DFT results

Q: What does r2SCAN+SOC give for a substitutional scandium impurity at the zirconium site (ScZr) in tetragonal HfZrCu₂Sn₄ (P4mm, tetragonal) (on 1 of 4 sublattice sites) (remark: doubtful: it includes the strain energy of another functional's geometry)?
A: The substitution energy is -0.11 eV.

Task: estimate the HSE result for trigonal Pb₃P₂Se₆ (P3̄, trigonal).
Answer: calculated bandgap 1.28 eV

Q: What does GGA-PBEsol give for a substitutional indium impurity at the aluminum site (InAl) in tetragonal RuCu₃Al₄ (P4/mmm, tetragonal) (on 1 of 16 sublattice sites)?
A: The substitution energy is 1.19 eV.

Q: What does N12-SX give for the (112̄0) facet of trigonal K₃Cl₂I (P3̄m1, trigonal) (4.6 Å thick film)?
A: The calculated min. direct gap is 4.709 eV.

Task: estimate the r2SCAN+D3(BJ)-ATM result for a substitutional lutetium impurity at the scandium site (LuSc) in a sheet of ScI₃ (on 1 of 8 sublattice sites).
Answer: IP 6.56 eV

Q: What does mBEEF give for monoclinic NbAlF₅ (C2/m, monoclinic) (remark: doubtful: the average over energy may be far from the value at the Fermi level itself, and can even change the other way)?
A: The near-Fermi-level density of states (DOS, window half-width ≈ 0.4 eV) is 0.749 states/eV per atom.

Q: What does r²SCAN give for a sheet of PdSeS (P3m1) (5 layers) (remark: doubtful)?
A: The electron work function is 5.04 eV.

Q: What does r²SCAN give for a neutral Sn-on-Zr antisite (14-fold site) in Zr5Al2Sn (Fmmm) (32-atom cell)?
A: The near-Fermi-level density of states (DOS, window half-width ≈ 0.4 eV) is 0.949 states/eV per atom.

Task: estimate the r²SCAN result for the (110) facet of cubic Ba₂ZnIn (Fm3̄m, cubic) (14.5 Å thick film).
Answer: calculated bandgap 0.00 eV

Q: What does r2SCAN+SOC give for a neutral Ga vacancy (site 3 of 3) in Y2Ir3CoGa4 (P-4m2) (30-atom cell, from the pure elements)?
A: The defect formation enthalpy ΔHf is 1.95 eV.

Q: What does HSE give for a thin (101)-oriented layer of Sr₃Co₂O₄Cl₂ (slab thickness of about 8 Å)?
A: The largest on-site spin moment is 2.517 Bohr magnetons.

Task: estimate the PBEsol+D3 result for tetragonal Mg₃SnSe₄ (I4̄2m, tetragonal).
Answer: calculated widest band gap in the vicinity of the Fermi level 1.255 eV and calculated occupied-unoccupied gap 1.255 eV

Q: What does optPBE-vdW give for the (101̄0) facet of hexagonal Zr₆SiSb₂ (P6̄2m, hexagonal) (6.5 Å thick film) (remark: doubtful: it includes the strain energy of another functional's geometry)?
A: The γ_surf is 1.52 J/m2.

Q: What does HSE give for the (001) facet of monoclinic PbAl₂TiO₆ (C2/c, monoclinic) (8.3 Å thick film)?
A: The calculated bandgap is 3.59 eV.

Task: estimate the r²SCAN result for neutral interstitial aluminum (Alᵢ) in rhombohedral La₂ScAlO₆ (R3, rhombohedral) (30-site supercell).
Answer: largest atomic shift in the host crystal 0.922 angstrom

Task: estimate the r²SCAN result for a neutral tungsten vacancy (VW) (next to 4 Nb, 2 Ta and 2 W) in tetragonal TaNb₂W₅ (I4/mmm, tetragonal) (pure-element reservoirs, 32-atom supercell).
Answer: defect formation enthalpy ΔHf 3.55 eV